Calculated properties

crystal & space group & method & bulk modulus [GPa] \\
\hline
ZrTiBSe & R3m & PET-OMat-S (machine-learned potential) & 130 \\